rhombohedral Zr2FeCo3 (#166) / DFT-PBE / energy of formation -0.3 eV/atom
Cu5NiO4 (Pmn21) / PBE+U / energy of formation -0.6 eV/atom
hexagonal Na6GeTe (#187) / DFT-PBE / energy of formation -0.3 eV/atom
monoclinic Mo4S2SeTe5 (#6) / r2SCAN+rVV10 (remark: doubtful: it includes the strain energy of another functional's geometry) / energy of formation -0.5 eV/atom
AgSe3 (P4/mmm) / PBE+D3(BJ) / energy of formation 0.1 eV/atom
hexagonal Ta5P6 (#193) / PET-OMat-S (machine-learned potential) / energy of formation -0.5 eV/atom
NaAgCl2 (P4/mmm) / vdW-DF / energy of formation -1.5 eV/atom
tetragonal BaSrHf2O6 (#123) / SevenNet-0+D3(BJ) (machine-learned potential) / energy of formation -3.5 eV/atom
Ba3HfTi2O9 (Amm2) / revPBE (remark: doubtful: it includes the strain energy of another functional's geometry) / energy of formation -2.9 eV/atom
rhombohedral Sr2CaGa3Ge3H3 (#146) / DFT-PBEsol / energy of formation -0.5 eV/atom
ferroelectric orthorhombic HfO2 / r2SCAN+D3(BJ) / energy of formation -3.8 eV/atom; vs experimental value: HfO2 (monoclinic, P21/c): formation enthalpy = -1144.7 kJ/mol, or -3.9547 eV/atom (298 K)
Pt2GeSi (Pmma) / DFT (r2SCAN) (remark: doubtful: it includes the strain energy of another functional's geometry) / energy of formation -0.5 eV/atom
tetragonal BaCoCO2 (#123) / DFT-PBEsol (remark: doubtful: it includes the strain energy of another functional's geometry) / energy of formation -0.7 eV/atom
orthorhombic W2MoReS8 (#25) / r2SCAN+rVV10 / energy of formation -0.9 eV/atom
VAsCl (Amm2) / PBE+D3(BJ) / energy of formation -0.5 eV/atom
orthorhombic Zr2TiSiO8 (#65) / DFT-PBE / energy of formation -3.0 eV/atom
Ta2NbP3 (Pmc21) / DFT-PBEsol (remark: doubtful: it includes the strain energy of another functional's geometry) / energy of formation -0.6 eV/atom
rhombohedral Cu6P3As (#166) / DFT-PBEsol / energy of formation 0.1 eV/atom
Zr3TiN4 (Pm-3m) / DFT-PBE (remark: doubtful: it includes the strain energy of another functional's geometry) / energy of formation -1.7 eV/atom
PbWSe4 (I41/a) / r2SCAN+rVV10 / energy of formation -0.3 eV/atom
rhombohedral Mg2GeSiO6 (#146) / DFT (r2SCAN) / energy of formation -2.6 eV/atom
Ir2N (P63/mmc) / DFT-PBE / energy of formation 1.0 eV/atom
tetragonal TaNb2N3 (#139) / DFT-PBE (remark: doubtful: it includes the strain energy of another functional's geometry) / energy of formation -1.1 eV/atom
monoclinic BiSbTe3 (#8) / PBE+D3(BJ) / energy of formation -0.2 eV/atom
monoclinic BiPTa2O4S4 (#8) / DFT-PBEsol / energy of formation -1.4 eV/atom
Sn3PtS8 (C2/m) / PBE+D3(BJ) / energy of formation -0.5 eV/atom
orthorhombic Ru5Pt3 (#25) / DFT-PBE / energy of formation 0.1 eV/atom
FeCo2S4 (C2/m) / DFT-PBE / energy of formation -0.4 eV/atom
In3Ga4P7 (R3m) / DFT-PBEsol / energy of formation -0.3 eV/atom
corundum-type In2O3 (R-3c) / DFT-PBE / energy of formation -1.5 eV/atom; vs experimental value: formation enthalpy = -925.92 kJ/mol (α, 298 K)
Fe2RuGa (Fm-3m) / SevenNet-l3i5 (machine-learned potential) / energy of formation 0.0 eV/atom
Lu2ScCd9 (P-3m1) / DFT-PBE / energy of formation -0.2 eV/atom